First-principles data

Sr₂ScAlO₅ in Ima2; DFT (r2SCAN); average Bader charge of Sr 1.60 e; average Bader charge of Sc 2.07 e; average Bader charge of Al 2.55 e; average Bader charge of O -1.56 e
hexagonal perovskite RbMgH₃ in P6₃/mmc; DFT (r2SCAN); average Bader charge of Rb 0.78 e; average Bader charge of Mg 1.65 e; average Bader charge of H -0.81 e
Rh5B2 in C2/c; DFT (r2SCAN); average Bader charge of Rh -0.05 e; average Bader charge of B 0.12 e
Ag₆InBi in P-6m2; DFT (r2SCAN); average Bader charge of Ag -0.08 e; average Bader charge of In 0.35 e; average Bader charge of Bi 0.14 e
NbPd₅ in Cmmm; DFT (r2SCAN); average Bader charge of Nb 1.56 e; average Bader charge of Pd -0.31 e
Y₃PdIn₂Al₃ in P-62m; DFT (r2SCAN); average Bader charge of Y 1.58 e; average Bader charge of Pd -2.50 e; average Bader charge of In -1.79 e; average Bader charge of Al 0.45 e
BaSrTi₂O₆ in I4mm; DFT (r2SCAN); average Bader charge of Ba 1.57 e; average Bader charge of Sr 1.64 e; average Bader charge of Ti 2.31 e; average Bader charge of O -1.31 e
ScCoBi in F-43m; DFT (r2SCAN); average Bader charge of Sc 1.48 e; average Bader charge of Co -0.77 e; average Bader charge of Bi -0.71 e
C₇H₅ClN₂O₃ in P2₁/c; r2SCAN+rVV10; average Bader charge of C 0.28 e; average Bader charge of H 0.28 e; average Bader charge of O -0.75 e; average Bader charge of N -0.48 e; average Bader charge of Cl -0.16 e
CsLiPuBr5 in C2/c; r2SCAN+U; average Bader charge of Cs 0.87 e; average Bader charge of Li 0.91 e; average Bader charge of Pu 1.96 e; average Bader charge of Br -0.75 e
C₇H₆OS in P-1; r2SCAN+rVV10; average Bader charge of C 0.06 e; average Bader charge of H 0.08 e; average Bader charge of O -1.23 e; average Bader charge of S 0.30 e
MnFeGa in I4mm; DFT (r2SCAN); average Bader charge of Mn 0.33 e; average Bader charge of Fe -0.07 e; average Bader charge of Ga -0.25 e
K₂NaIrF₆ in I4/m; DFT (r2SCAN); average Bader charge of K 0.91 e; average Bader charge of Na 0.90 e; average Bader charge of Ir 1.70 e; average Bader charge of F -0.74 e
Cs₂TiF₆ in Fm-3m; DFT (r2SCAN); average Bader charge of Cs 0.94 e; average Bader charge of Ti 2.52 e; average Bader charge of F -0.73 e
Ta₄CoRh₅ in P-1; DFT (r2SCAN); average Bader charge of Ta 1.26 e; average Bader charge of Co -0.41 e; average Bader charge of Rh -0.93 e
NaReF8 in P4/nmm; DFT (r2SCAN); average Bader charge of Na 0.95 e; average Bader charge of Re 3.54 e; average Bader charge of F -0.56 e
cubic MoF₆; r2SCAN+rVV10; average Bader charge of Mo 3.25 e; average Bader charge of F -0.54 e
Sr₃Pt₂Sn₂ in Pbcm; DFT (r2SCAN); average Bader charge of Sr 1.35 e; average Bader charge of Pt -1.40 e; average Bader charge of Sn -0.62 e
KTl₃Be₂F₈ in P-3m1; DFT (r2SCAN); average Bader charge of K 0.89 e; average Bader charge of Tl 0.88 e; average Bader charge of Be 1.78 e; average Bader charge of F -0.89 e
Y₆IrBr₁₀ in P-1; r2SCAN+rVV10; average Bader charge of Y 1.82 e; average Bader charge of Ir -3.24 e; average Bader charge of Br -0.77 e
Sr₂RhIr₂ in Immm; DFT (r2SCAN); average Bader charge of Sr 1.33 e; average Bader charge of Rh -0.68 e; average Bader charge of Ir -0.99 e
Ge₃Br₅F in Cm; r2SCAN+rVV10; average Bader charge of Ge 1.11 e; average Bader charge of Br -0.51 e; average Bader charge of F -0.76 e
LiZn₂Mn₃O₈ in C2/m; r2SCAN+U; average Bader charge of Li 0.90 e; average Bader charge of Zn 1.36 e; average Bader charge of Mn 1.95 e; average Bader charge of O -1.18 e
LaRh4Ir2 in I4/mmm; DFT (r2SCAN); average Bader charge of La 1.52 e; average Bader charge of Rh -0.21 e; average Bader charge of Ir -0.35 e
FePd₃O₆ in Cmmm; r2SCAN+U; average Bader charge of Fe 1.54 e; average Bader charge of Pd 1.32 e; average Bader charge of O -0.91 e
Pt2PdGe in Fmmm; DFT (r2SCAN); average Bader charge of Pt -0.38 e; average Bader charge of Pd -0.04 e; average Bader charge of Ge 0.79 e
Sr2Pb3 in P4/mbm; DFT (r2SCAN); average Bader charge of Sr 1.35 e; average Bader charge of Pb -0.90 e
Mg₃Pd₅ in Pbam; DFT (r2SCAN); average Bader charge of Mg 1.59 e; average Bader charge of Pd -0.96 e
LiCa4F10 in C2/m; DFT (r2SCAN); average Bader charge of Li 0.92 e; average Bader charge of Ca 1.70 e; average Bader charge of F -0.77 e
SrCu₂(TeO₃)₂Cl₂ in P2₁; r2SCAN+U; average Bader charge of Sr 1.69 e; average Bader charge of Cu 1.20 e; average Bader charge of Te 2.35 e; average Bader charge of Cl -0.72 e; average Bader charge of O -1.22 e
Sr4N2BrCl in P2/m; DFT (r2SCAN); average Bader charge of Sr 1.44 e; average Bader charge of N -2.02 e; average Bader charge of Br -0.84 e; average Bader charge of Cl -0.87 e
Tl₂Sc₂UTe₆ in C2/m; r2SCAN+rVV10; average Bader charge of Tl 0.51 e; average Bader charge of Sc 1.69 e; average Bader charge of U 1.76 e; average Bader charge of Te -1.03 e